DFT results

an O vacancy near the interface of amorphous ZrO2 on amorphous SiO2, 0.3 Å into the amorphous ZrO2 from interface 1 by TASK (remark: one site in one model; the glass itself may hold the carrier; the same calculation in HSE06 missed its lab check) → Et − Ev (0/-1), a-ZrO2 4.18 eV, Et − Ev (-1/-2), a-ZrO2 4.33 eV
missing O atom near the interface of amorphous ZrO2 with amorphous Al2O3, 2.0 Å deep in the a-ZrO2 layer measured from interface 1, bonded to 3 Zr by TASK (remark: one site in one model; the glass itself may hold the carrier; the defect moves or rebonds away from this site; not converged with the cell's size; a lower structure may be missing; the same calculation in HSE06 missed its lab check) → Et − Ev (+2/0), a-ZrO2 3.91 eV